{"compound": "gallium aluminum phosphide (GaAl₂P₃)", "space_group": "P3m1", "system": "(11-20) slab, 7.7 Å thick film", "method": "MS2", "electron affinity [eV]": 4.30}